DFT results

formula	space group	case	functional	remark	result
cubic ordered Sn0.125Si0.875	P-43m	-	AM05	-	volume 21.7 Å³ per atom
FeAsCl	Pmn21	at 7.5 GPa	GW (G₀W₀@PBE)	-	calculated smallest direct gap 0.692 eV
CuAu-I Al0.5Ga0.5As	-	-	DFT (PBE)	-	shear modulus (Hill average) 40.29 GPa; Young's modulus (Hill average) 99.90 GPa
tetragonal Ba2ZrPbO6	I4/m	+1.6% biaxial strain in the (001) plane	r2SCAN meta-GGA	doubtful	hole mass (harmonic mean over directions) 1.469 m_e